{"formula": "gaseous RuCl3(NH2)", "case": "name: amidotrichlororuthenium", "xc": "r²SCAN-D4//ωB97X-D3(BJ)", "remark": "not checked against measurements", "vertical ionization energy [eV]": 8.56, "adiabatic ionization energy [eV]": 8.48, "vertical electron affinity [eV]": 1.95}
{"formula": "gaseous Ni(CO)(PH3)", "case": "name: carbonyl(phosphine)nickel", "xc": "CCSD(T)//ωB97X-D3(BJ)", "remark": "not checked against measurements; a large triples correction; an electronic state is unsure", "vertical ionization energy [eV]": 7.19}
{"formula": "gaseous Zr(NMe2)2(OH)2", "case": "name: bis(dimethylamido)dihydroxozirconium", "xc": "r²SCAN-D4//ωB97X-D3(BJ)", "remark": "not checked against measurements", "vertical ionization energy [eV]": 7.27, "adiabatic ionization energy [eV]": 6.68}
{"formula": "gaseous InCl(OiPr)", "case": "name: chloro(isopropoxo)indium", "xc": "B2GP-PLYP-D3(BJ)//ωB97X-D3(BJ)", "remark": "not checked against measurements", "vertical ionization energy [eV]": 8.32, "vertical electron affinity [eV]": 2.28, "adiabatic electron affinity [eV]": 2.99, "anion vertical detachment energy [eV]": 3.46}
{"formula": "gaseous BrF4", "case": "name: bromine tetrafluoride", "xc": "CCSD(T)//ωB97X-D3(BJ)", "remark": "not checked against measurements", "vertical ionization energy [eV]": 12.13, "adiabatic ionization energy [eV]": 10.67, "vertical electron affinity [eV]": 4.04, "adiabatic electron affinity [eV]": 5.39, "anion vertical detachment energy [eV]": 5.99}
{"formula": "gaseous RuMe(CO)", "case": "name: carbonyl(methyl)ruthenium", "xc": "PBE0-D3(BJ)//ωB97X-D3(BJ)", "remark": "not checked against measurements", "vertical ionization energy [eV]": 7.60, "adiabatic ionization energy [eV]": 7.48, "vertical electron affinity [eV]": 0.80}
{"formula": "gaseous SeH(iPr)", "case": "name: hydrido(isopropyl)selenium", "xc": "ωB97M-V//ωB97X-D3(BJ)", "vertical ionization energy [eV]": 8.68}
{"formula": "gaseous Nb(NtBu)H", "case": "name: (tert-butylimido)hydridoniobium", "xc": "ωB97M-V//ωB97X-D3(BJ)", "remark": "not checked against measurements", "vertical ionization energy [eV]": 6.60, "adiabatic ionization energy [eV]": 6.51}
{"formula": "gaseous SiMeCl2", "case": "name: dichloro(methyl)silicon", "xc": "PBE0-D3(BJ)//ωB97X-D3(BJ)", "remark": "not checked against measurements", "vertical ionization energy [eV]": 8.51, "adiabatic ionization energy [eV]": 7.32, "vertical electron affinity [eV]": 1.19, "anion vertical detachment energy [eV]": 2.81}
{"formula": "gaseous PH2(OEt)", "case": "name: ethoxyphosphine", "xc": "PBE0-D3(BJ)//ωB97X-D3(BJ)", "remark": "not checked against measurements", "vertical ionization energy [eV]": 9.73, "adiabatic ionization energy [eV]": 8.60}
{"formula": "gaseous Si(NMe2)(OMe)", "case": "name: (dimethylamido)(methoxo)silicon", "xc": "B2GP-PLYP-D3(BJ)//ωB97X-D3(BJ)", "remark": "not checked against measurements", "vertical ionization energy [eV]": 8.49, "adiabatic ionization energy [eV]": 7.93}
{"formula": "gaseous LaH", "case": "name: lanthanum monohydride", "xc": "r²SCAN-D4//ωB97X-D3(BJ)", "remark": "not checked against measurements; not a one-electron transition, so may not be a spectrum's first strong band", "vertical ionization energy [eV]": 5.65}